ωB97M-V//ωB97X-D3(BJ) run on gas-phase dissociation ScCp2H⁺ (rearranged) → ScCp2⁺ + H (remark: not checked against measurements) finished: energy change on dissociation at 0 K = 1.04 eV
rev-vdW-DF2 run on surface reaction Al(N(CH₃)₂)3F(ads) → Al(N(CH₃)₂)2F(ads) + N(CH₃)₂(ads) on RuAl(110) with mixed Al/Ru termination finished: dTS(Al-N), breaking bond = 2.48 Å, modulus of the imaginary harmonic frequency of the transition structure on a rigid slab = 71 cm^-1, net Bader charge on the adsorbate in the activated complex = -0.42 e, zero-point energy correction to the forward activation energy = -0.01 eV